Simulation summary

threefold F in HfO2, 3 nm on 1.45 nm of SiO2 with a dipole of −0.14 V by HSE06 trap levels in multiphonon rate equations with Poisson's equation -> common logarithm of the drift in threshold voltage in mV -0.809